Simulation summary

GGA-PBEsol gives anti-ThCr2Si2-type Dy<sub>2</sub>BiO<sub>2</sub> (at 10 GPa) a calculated band gap of 0.00 eV. Experiment gives Dy2BiO2 (ThCr2Si2 type, I4/mmm) at ambient pressure a band gap of 0 eV (a metal, no gap).